Formula  Space group  System  Functional  Workfunction [eV]
CaLa8Ir4  I4/m  (100) face  r2SCAN  2.81